crystal; space group; case; functional; result; measured
CdIn4Sb4Se; #8; -; HSE06+D3; ΔH_f -0.21 eV atom⁻¹; -
Sn8TaNb7O28; Cm; -; r2SCANh; ΔH_f -2.28 eV atom⁻¹; -
(101) K2NiF4-type Sr2ZrO4 surface; -; -; r2SCAN meta-GGA; γ_surf 1.00 J/m2; -
stannite Cu2CdSnS4; -; -; r2SCANh; magnetization M 0.00 Bohr magnetons per atom; -
Hf2ZrP; #86; -; r2SCAN meta-GGA; bulk elastic modulus 141 GPa; -
Sr2TaN3; #15; -; r2SCAN meta-GGA; "shear modulus 41 GPa; elastic modulus (E) 104 GPa"; -
CuAl31O48; R3; -; r2SCAN meta-GGA; "shear modulus 162 GPa; elastic modulus (E) 402 GPa"; -
RbNa2Ag3P2; #166; hydrogen interstitial defect (H_i); the study of a defect (r2SCAN+rVV10, against HSE06's band edges); energy of formation of the defect with the Fermi energy at the gap centre, in the growth limit that favours it 1.32 eV; -
hexagonal MnSb; -; -; r2SCAN meta-GGA; magnetization M 1.86 Bohr magnetons per atom; saturation moment per atom = 1.75 μB (0 K)
ordered CdSn0.5Ge0.5As2; #82; magnesium interstitial defect (Mg_i); the study of a defect (r2SCAN+rVV10, against HSE06's band edges); "energy of formation of the defect with the Fermi energy at the gap centre, in the growth limit that favours it 1.01 eV; midgap interstitial formation energy E_form relative to the elemental phase -0.15 eV"; -
Ce2O2Te; #139; -; r2SCAN meta-GGA; magnetization M 0.40 Bohr magnetons per atom; -
Er2AsCl2; #164; -; r2SCAN+D4; "shear modulus 19 GPa; elastic modulus (E) 48 GPa"; -
(01-18) Li3Al2 surface; #166; -; r2SCAN meta-GGA; workfunction 3.34 eV; -
NiAl31Bi16P16; C2; -; r2SCAN+rVV10; "density 4.87 g cm⁻³; formation energy with respect to competing phases 118 meV/atom; E_coh per atom 3.68 eV atom⁻¹"; -
NaLaSe2; #166; -; G0W0 with spin-orbit coupling; computed E_g 3.26 eV; -
CsMn(SCN)3; #14; -; HSE06 hybrid DFT; "computed minimum direct energy gap 4.19 eV; computed energy gap including spin-orbit interaction 4.17 eV"; -